First-principles data

- amorphous HfO2 with 6.7 OH/nm², reaction O-H* + ZnEt2 → O-ZnEt* + C2H6 (first ligand exchange), 1.19 nm² surface cell: rev-vdW-DF2//r2SCAN+rVV10 (remark: not checked against measurements; one patch of a glass that a learned potential made) adsorption energy before reaction (negative if bound) -0.75 eV, reaction energy after desorption of the gaseous product, relative to the separated reactants -1.64 eV, reaction energy ΔE, separated reactants → separated products, at the most favorable site found -1.72 eV, reaction energy excluding product desorption (separated reactants to adsorbed products) -1.87 eV, energy cost of desorbing the gaseous product from the surface 0.23 eV
- TMS-functionalized amorphous SiO2 with 2.1 O-TMS groups/nm² and 2.1 OH groups/nm², etch step (*O)3Si(OH) + HCl(g) → (*O)3SiCl + H2O(g) (HCl replacing OH), Si center with Si-O distances of 1.60, 1.61, 1.62 and 1.65 Å before reaction, 1.62 Å bond cleaved, 1.45 nm² simulation cell: HSE06-D3(BJ)//r2SCAN+rVV10 with a ωB97M-V cluster correction (remark: not checked against measurements; one patch of a glass that a learned potential made; one site of one small amorphous model) reactant adsorption energy (negative if bound) -0.24 eV, relative energy of the separated products (separated reactants = 0) 0.35 eV, final-state energy relative to the separated reactants (products still adsorbed) 0.44 eV, energy required to desorb the volatile reaction product -0.10 eV
- dimerized Si(100)-(2×1) with one terminal Si-H bond per dimer atom, etch step (*Si)2(*SiH)CF + HF(g) → (*Si)2CHF + *SiHF (HF breaking the C-Si dimer bond; C in place of the reacting Si atom), 1.18 nm² surface cell: rev-vdW-DF2//r2SCAN+rVV10 (remark: not checked against measurements) reactant adsorption energy (negative if bound) -0.36 eV
- chlorinated α-Al2O3(0001) with surface densities of 5.1 nm⁻² terminal Cl and 5.1 nm⁻² bridging OH, reaction O-H* + AlMe3 → O-AlMe2* + CH4 (first ligand exchange), 1.37 nm² supercell: RPBE//r2SCAN+rVV10 (remark: not checked against measurements) reactant adsorption energy (negative if bound) 0.55 eV, ΔE from infinitely separated reactants to infinitely separated products -0.32 eV, energy change on going from infinitely separated reactants to surface-bound products, before any desorb -0.26 eV, ΔE for desorption of the volatile product -0.05 eV